crystal & symmetry & case & method & work function [eV] & expt. \\
\hline
niobium telluride Nb$_{3}$Te & No. 223 & (110) face, outermost layer half a layer of Te, subsurface Nb & DFT-r2SCAN & 3.91 & - \\
LaMo6Se4S4 & P1 & (001) surface, ending in half a plane of La over Se and MoS & DFT-r2SCAN & 4.50 & - \\
titanium tungsten nitride TiW$_{3}$N$_{4}$ & No. 221 & (310) face, outermost layer W$_{2}$N$_{2}$, subsurface TiWN$_{2}$ & DFT-r2SCAN & 4.30 & - \\
FeGaAl intermetallic & No. 47 & (010) face, outermost layer Ga, subsurface FeAl & DFT-r2SCAN & 4.74 & - \\
Co4Ni & I4/m & (101) surface, ending in half a plane of Ni over Co & DFT-r2SCAN & 4.41 & - \\
Ti$_{6}$Mo$_{2}$Zn intermetallic & No. 12 & (001) face, outermost layer Zn, subsurface Ti & DFT-r2SCAN & 4.07 & - \\
Dy$_{2}$Pd$_{2}$In intermetallic & No. 127 & (110) face, outermost layer Pd, subsurface Dy$_{2}$Pd$_{2}$ & DFT-r2SCAN & 4.01 & - \\
praseodymium gold antimonide PrAuSb$_{2}$ & No. 129 & (100) face, outermost layer PrAuSb$_{2}$, subsurface PrAuSb$_{2}$ & r2SCAN+rVV10 & 3.99 & - \\
TaW$_{3}$ intermetallic & No. 63 & (110) face, outermost layer TaW, subsurface 2 W & DFT-r2SCAN & 4.03 & - \\
MnNb3S6 & P6322 & (10-10) surface, ending in MnNb2S4 over MnNb2S4 & DFT-r2SCAN & 4.28 & - \\
Mg2ZnIn & P4/mmm & (100) surface, ending in 2 Mg over ZnIn & DFT-r2SCAN & 3.64 & - \\
bismuth iron oxide Bi$_{2}$FeO$_{6}$ & No. 136 & (001) face, outermost layer half a layer of FeO$_{2}$, subsurface BiO$_{2}$ & DFT-r2SCAN & 6.27 & - \\
rhodium phosphide Rh$_{3}$P$_{2}$ & No. 115 & (001) face, outermost layer Rh, subsurface P & DFT-r2SCAN & 4.91 & - \\
Mg8Pd2Zn & C2/m & (100) surface, ending in half a plane of Mg over Zn & DFT-r2SCAN & 3.80 & - \\
Zr2Te & C2/m & (20-1) surface, ending in Te over Zr and Zr & r2SCAN+rVV10 & 3.89 & - \\
vanadium molybdenum sulfide V$_{3}$MoS$_{8}$ & No. 8 & (100) face, outermost layer 2 S, subsurface 2 V & r2SCAN+rVV10 & 6.03 & - \\
Y$_{11}$Sn$_{10}$ intermetallic & No. 139 & (001) face, outermost layer half a layer of Y, subsurface Y$_{4}$Sn$_{8}$ & DFT-r2SCAN & 2.98 & - \\
Mg$_{2}$In$_{3}$Sn$_{3}$ intermetallic & No. 47 & (001) face, outermost layer InSn, subsurface MgIn & DFT-r2SCAN & 4.22 & - \\
Mg4Pd3Au & R-3m & (10-11) surface, ending in Mg over Pd, Mg, Pd, Mg and Pd & DFT-r2SCAN & 3.50 & - \\
zirconium aluminum carbide Zr$_{3}$Al$_{4}$C$_{6}$ & No. 166 & (10$\bar{1}$1) face, outermost layer C, subsurface Zr and Al & DFT-r2SCAN & 4.65 & - \\
Mo2C & P-31m & (10-10) surface, ending in Mo2C over Mo2C & DFT-r2SCAN & 4.31 & Mo2C (phase not stated): work function = 4.74 eV \\
lanthanum gold germanide La$_{4}$Au$_{3}$Ge & No. 25 & (001) face, outermost layer La, subsurface Au & DFT-r2SCAN & 2.74 & - \\
titanium tungsten nitride Ti$_{7}$WN$_{8}$ & No. 225 & (100) face, outermost layer Ti$_{4}$N$_{4}$, subsurface Ti$_{3}$WN$_{4}$ & DFT-r2SCAN & 2.86 & - \\
Y$_{5}$Ir$_{3}$ intermetallic & No. 130 & (110) face, outermost layer half a layer of Y, subsurface Y$_{2}$Ir$_{2}$ & DFT-r2SCAN & 3.06 & - \\